PBEsol predicts that orthorhombic W2RhNi in Pmm2 has a ΔEf of -0.1 eV/atom. HSE06 gives Ca3Ag2Al in P4/mmm a ΔEf of -0.2 eV/atom. LAK gives trigonal RuCo3Ni2 in P3m1 (remark: doubtful: it includes the strain energy of another functional's geometry) a ΔEf of 0.1 eV/atom. r²SCAN gives tetragonal K2SeI4 in I4/mmm a ΔEf of -1.1 eV/atom.